Q: What does HSE give for Pt occupying a lattice site of Si with additional H near the interface between a film of Si3N4 and its Si(001) substrate (in the silicon, 3.9 Å away from interface 1) (remark: one site in one model; this method missed its lab check)?
A: The isotropic Pt-195 hyperfine coupling of the atom with the most spin (charge state -2) is -61.5 MHz.

Q: What does ωB97X-D3(BJ) give for the gas-phase TS connecting the reactants WCl5 and SiH3OH with the products W(OSiH3)Cl4 and HCl (doublet path; second reactant: a molecular model of a lone silanol, in its smallest model; surface modeled: silica)?
A: The magnitude of the imaginary frequency is 961 cm-1, the total Hirshfeld charge on the first reactant's atoms is -0.04 e and the net spin population on the first reactant's atoms is 0.99.

Q: What does rev-vdW-DF2 give for a stepped Rh(211) slab with one Nb-for-Rh substitution in its topmost atomic plane?
A: The height of Nb above the clean surface's top atoms is 0.00 Å, the displacement of Nb from the lattice site is 0.10 Å, the distance from Nb to the nearest Rh is 2.52 Å, the Bader charge of Nb is 1.18 e and the largest displacement of a host atom is 0.07 Å.

Task: estimate the RPBE on rescaled PBEsol geometries result for the Sn impurity on the (111) surface of Co (Fm-3m, #225) (unreconstructed stepped (332) slab, type-B close-packed step edge with a triangular microfacet, terraces 11.3 Å across, terrace-adsorbed Sn in the fcc hollow position, 7.3 Å of step per adatom).
Answer: magnetic moment of Sn 0.2 μB

Q: What does LC-ωPBE-D3(BJ)/SMD//B3LYP-D4 give for the aqueous cleavage of the Si-O bond of Si(OH)3-OTi(OH)3 (a cluster model of a silicate of Ti) by HF with H3O⁺ (3 further explicit waters, etchant at 1 mol/L, its parts already together, associative path) (remark: this method missed its lab check; the change with temperature is unreliable; the metal has fewer neighbors than in many solids, so may react far more easily than its film; the metal may hold too few waters; forms with a further bridge, which can be much lower, were left out)?
A: The log10 of the Eyring rate per bond in s⁻¹ (80 °C, 1 mol/L of preassociated etchant) is 7.7.

Task: estimate the r2SCAN+rVV10//rev-vdW-DF2 result for SiHF(ads) → SiH(ads) + F(ads) on Ti5Si3(0001) with mixed Si/Ti termination (remark: not checked against measurements; run without spin, with rev-vdW-DF2's change with spin added; the program warned about an electronic state).
Answer: reaction energy (each species adsorbed separately) -1.00 eV

Task: estimate the r2SCAN on HSE06 geometries result for the Cu(i)–Ga(Al) complex in sapphire (Al2O3) (charge 0, spin 1/2, about C3 symmetry, nucleus: Cu with 1 Ga at 2.10 Å, 6 O at 2.12 to 2.17 Å and 1 Al at 2.28 Å, part of the defect, 2.1 Å from the atom with the most spin) (remark: transition-metal guests' couplings missed their lab check; this charge is never the stable one; much of the isotropic part may be the PAW potential's error; the orbital term is left out, and may be large).
Answer: isotropic ⁶³Cu hyperfine coupling a 972 MHz

Task: estimate the ωB97M-V/C-PCM//B3LYP-D4 result for hydrolytic cleavage of the tungsten–oxygen bond of the WO3 model compound WO2(OH)-OWO2OH by H2O in an aqueous medium (1 further explicit water, in pure water, hydrolysis) (remark: this method missed its lab check; the change with temperature is unreliable; the metal has fewer neighbors than in many solids, so may react far more easily than its film; the metal may hold too few waters; ωB97M-V's barriers on metals are below measured ones; forms with a further bridge, which can be much lower, were left out).
Answer: log10 of the Eyring rate per bond in s⁻¹ (80 °C, in pure water) 6.4 and log10 of the Eyring rate per bond in s⁻¹ (160 °C, in pure water) 7.6

Task: estimate the LC-ωPBE-D3(BJ)/SMD//B3LYP-D4 result for NH4⁺-assisted hydrolysis of the Si-O bond in Si(OSiH3)3-OH, a cluster model of SiO2, in aqueous solution (1 M etchant, 3 more waters treated explicitly, associative channel) (remark: this method missed its lab check; the change with temperature is unreliable).
Answer: log10 of the Eyring rate per bond in s⁻¹ (80 °C, 1 mol/L of etchant) -2.2

Q: What does LAK on r2SCAN geometries give for an O atom (bonded to 2 In and 1 Zn at 1.97 to 2.13 Å) in amorphous In-Ga-Zn oxide (In:Ga:Zn = 4:1:1) (defect-free, quenched sample 7) (remark: such values missed their lab check; a learned potential made the glass)?
A: The quadrupole coupling C_Q of ¹⁷O is 4.93 MHz.

Q: What does binary-encounter-Bethe (BEB) theory on Hartree-Fock orbitals with an ωB97M-V threshold give for gaseous FeBr(CO) (name: bromo(carbonyl)iron) (remark: not checked against measurements)?
A: The total electron-impact ionization cross section at 10 eV is 0.106 Å², the total electron-impact ionization cross section at 12 eV is 0.598 Å² and the total electron-impact ionization cross section at 15 eV is 1.87 Å².

Q: What does rev-vdW-DF2 give for an ordered monolayer of the phosphonic acid C6H6F9O3P (R-PO(OH)2 → RPO3H* + ½ H2, R = 1H,1H,2H,2H-perfluorohexyl) on pristine (111) facet of Al (coverage 2.9 molecules nm⁻², 1 per surface cell) (remark: not checked against measurements; a thicker slab binds a little more weakly)?
A: The reaction energy per molecule (from the uncoated surface and the gas, negative if favourable) is -2.81 eV and the reaction energy per area (from the uncoated surface and the gas, negative if favourable) is -8.1 eV/nm².